Simulation summary

Within DFT (r2SCAN), LiAlGe2P4 (space group I-4) is found to have a calculated band-gap energy of 1.6 eV. ScHfMo3C5 (space group P63mc) was studied in DFT (r2SCAN), where its V/N equals 11 Å³ per atom. Within DFT (r2SCAN), BaSrCa2F8 (space group I4/mmm) is found to have a D_calc of 4.04 g cm⁻³, a formation energy ΔEcp relative to the most competing phases of 47 meV/atom and a cohesive energy of 5.42 eV/atom. A (001)-oriented surface of RhBi (space group P4/nmm) was studied in RPBE, where its E_ads of CO (RPBE) equals -0.01 eV. A (110)-oriented surface of Ti2FeCo3Sn2 (space group Pn-3m) was studied in DFT (r2SCAN), where its E_surf equals 1.9 J/m². Within DFT (r2SCAN), In4B9N13 (space group Cm) is found to have a magnetization M of 0.0 μB/atom. Within DFT (r2SCAN), Rh2ZnTe (space group I4/mmm) is found to have a formation energy from the elements of -0.3 eV/atom. Within hybrid DFT (HSE06), RbNaDy2O4 (space group P63/mmc) (remark: 4f levels left out) is found to have a calculated band-gap energy of 5.5 eV. Within r2SCAN, with faces that a learned potential relaxed and DFT didn't, YCF (space group C2/m) is found to have an E_f (5 nm NP, from slabs relaxed by MLIP, not DFT) of -2.108 eV/atom. Ca16Si3BiSbTe7 (space group P1) was studied in DFT (r2SCAN), where its D_calc equals 3.90 g cm⁻³, its formation energy ΔEcp relative to the most competing phases equals 53 meV/atom and its cohesive energy equals 3.73 eV/atom. Hf3Zr3O10Se2 (space group Pc) was studied in r2SCAN+rVV10, where its average sound velocity vm equals 3.82 km s⁻¹, its maximum speed of sound in any direction equals 6.76 km s⁻¹, its speed of the slowest acoustic mode in its slowest direction equals 3.10 km s⁻¹, its polycrystalline specific acoustic impedance ρv_L equals 51.9 MRayl and its amorphous limit of the lattice thermal conductivity at 300 K from the Cahill model equals 1.15 W/m-K. Within DFT (r2SCAN), a (01-12)-oriented surface of CuNiO2 (space group R-3m) (remark: on (01−12), O next to Ni, H to O) is found to have a dissociative chemisorption energy of H2O with fragments on neighbouring sites at the r²SCAN level of -0.32 eV. Within r2SCAN+rVV10, Bi3O4I (space group P2/c) is found to have a K0 of 39 GPa. Ce3HfO8 (space group C2/c) was studied in DFT (r2SCAN), where its formation energy from the elements equals -3.7 eV/atom. Ba5Sc2Sn2O11F2 (space group I4/mmm) was studied in DFT (r2SCAN), where its formation energy from the elements equals -3.1 eV/atom. Within DFT (r2SCAN), MgBeF4 (space group Ia-3d) is found to have a K0 of 85 GPa. Within a learned potential, on slabs that it relaxed and DFT didn't, SrMgZn3Se5 (space group P213) is found to have an area-weighted surface energy of the Wulff shape (MLIP-relaxed slabs, no DFT relaxation) of 0.54 J/m², an area fraction of the dominant facet family in the Wulff shape (MLIP-relaxed slabs, no DFT relaxation) of 59 %, an equilibrium crystal shape (ECS) flatness (slabs relaxed by ML potential, not DFT) of 1, an elongation of the Wulff polyhedron based on surface slabs relaxed by a machine-learned force field instead of DFT of 1 and an equilibrium morphology sphericity (slabs optimised by ML potential, not by DFT) of 0.96. marcasite LiO2 (space group Pnnm) was studied in r2SCANh, where its calculated minimum direct band gap equals 1.80 eV, its D_calc equals 2.39 g cm⁻³ and its formation energy ΔEcp relative to the most competing phases equals 52 meV/atom. CaSc7V7O28(SO4) (space group I222) was studied in hybrid DFT (HSE06), where its V/N equals 12 Å³ per atom. Ag3HgRu4O12 (space group R3m) was studied in DFT (r2SCAN), where its largest site-resolved magnetic moment equals 1.29 μB, its saturation magnetization equals 0.23 T, its spin polarization ratio at the Fermi energy (absolute value) equals 14 % and its min(E_non-FM) − EFM equals -64 meV per magnetic atom. Within r2SCAN+rVV10, Cd4TeSeS2 (space group I-42m) is found to have a V/N of 28 Å³ per atom. Measurements on WO3 (P21/c) find a formation enthalpy of -201.45 kcal/mol, or -2.1839 eV/atom (298 K, yellow form). tetragonal WO3 (space group P4/ncc) was studied in DFT (r2SCAN), where its formation energy from the elements equals -2.3 eV/atom. Within DFT (r2SCAN), TaNiGe (space group F-43m) is found to have a V/N of 15 Å³ per atom. Fe2TcIn (space group I4/mmm) was studied in DFT (r2SCAN), where its K0 equals 147 GPa.